Computed values

CaTiO$_{3}$ in the perovskite structure with 2 Ba and 2 Zr substituting for Ca and Ti, respectively, per 8 f.u., one SQS, stress-free, space group Cc by DFT-PBEsol (remark: not checked against measurements) -> highest zone-center optical phonon (40-atom cell, no LO-TO splitting) 804 cm-1